Simulation summary

When Ar diffusion along the coincidence-site-lattice interface between Rh(111) and Al-terminated α-Al₂O₃(0001) (coincidence-site match of 3:1 surface cells, θ = 30°, Al₂O₃ strain -2.2%, -2.2%) is calculated with RPBE (remark: the same calculation in r2SCAN missed its lab check; an idealized interface; the cell's two interfaces act on each other across the thin layer), the migration energy of the Ar–vacancy pair on Rh sites along [1̄01] is 2.07 eV and the migration energy of the Ar–vacancy pair on Rh sites along [12̄1] is 2.07 eV.